{"formula": "Ca₃GaN", "sg": "Pm3̄m", "xc": "PBEsol", "remark": "doubtful: two programs disagree under PBEsol", "bulk resistivity at room temperature [μΩ cm]": 44.1}
{"formula": "LaHBrI", "sg": "R3m", "xc": "PET-MAD-S 1.6+D3(BJ) (machine-learned potential)", "bulk modulus B0 [GPa]": 22}
{"formula": "IrPtSi", "sg": "F4̄3m", "xc": "r2SCAN", "second-order elastic constant C44 [GPa]": 67.38, "VRH Poisson's ratio": 0.330, "speed of sound (longitudinal, polycrystalline) [km/s]": 5.057, "aggregate shear-wave velocity VS [km/s]": 2.546, "θD from elastic constants [K]": 344.8}
{"formula": "WRhAl", "sg": "P3112", "xc": "HSE06", "remark": "without LO-TO splitting", "highest-frequency Γ mode without LO–TO splitting [cm-1]": 360}